Simulation summary

Ba₃Rh₄Sn₁₆ [I4/mmm, no. 139] by r2SCAN => states at the Fermi level 0.45 per eV per atom
CaBiO(PO₄) [P1̄, no. 2] by r2SCAN => shear modulus 29.6 GPa, Young's modulus 75.4 GPa, Poisson ratio 0.27, density 5.35 g/cm³, hydrostatic bulk modulus 52.7 GPa, universal anisotropy index 4.7
CuIn2AsSe2 [I-4m2] by r2SCAN+rVV10 => interband ε2 (0.5 eV) 3.4, interband ε2 (0.75 eV) 3.0, interband ε2 (1 eV) 3.0, interband ε2 (1.25 eV) 3.9, interband ε2 (1.5 eV) 6.0, interband ε2 (2 eV) 4.4
C₁₆H₂₄Br₂O₈ [P1̄, no. 2] by r2SCAN+rVV10 shifted to the HSE06 gap => onset of direct absorption at 1 per μm 4.17 eV, calculated onset above band gap 0.01 eV, onset of direct absorption at 10 per μm 4.17 eV, direct absorption at 589 nm 0.00 per μm, efficiency of an ideal solar cell 0.5 μm thick by direct absorption 0.0 %
Ba2Mg5Zn12 [R-3m] by r2SCAN => interband ε2 (0.5 eV) 141, interband ε2 (0.75 eV) 91, interband ε2 (1 eV) 67, interband ε2 (1.25 eV) 47, interband ε2 (1.5 eV) 38, interband ε2 (2 eV) 20
C14H17N3O5 [P-1] by r2SCAN + spin-orbit coupling => valence spin splitting 0.00 meV, valence spin splitting coefficient α 0.00 eV Å, conduction spin splitting 0.00 meV, conduction spin splitting coefficient α 0.00 eV Å
GdTbCu₂O₄ [P3̄m1, no. 164] by r2SCAN => formation energy -2.54 eV per atom
C₉H₈O₄ [P1̄, no. 2] by HSE06 => calculated least direct gap 4.68 eV, calculated band gap with spin-orbit coupling 4.68 eV
Sc₂TiNiIr₂Al₃ [Amm2, no. 38] by r2SCAN => colour CIELAB (L*) 77, colour CIELAB (a*) 1, colour CIELAB (b*) 0.00, colour CIELAB (C*) 1
ordered Mg₀.₅Zn₀.₅Pt [I4/mmm, no. 139] by r2SCAN => reflectance (450 nm) 54 %, reflectance (550 nm) 58 %, reflectance (633 nm) 61 %, reflectance (650 nm) 61 %
CsSrFe₂Br₈ [P1̄, no. 2] by r2SCAN+U+rVV10 => hole mass (at 3° from a) 16 m_e
CsMnI2Br [I4cm] by r2SCAN+U+rVV10 => nearest neighbours (Mn–Br) 2.51 Å, nearest neighbours (Mn–I) 2.87 Å, nearest neighbours (Cs–I) 3.82 Å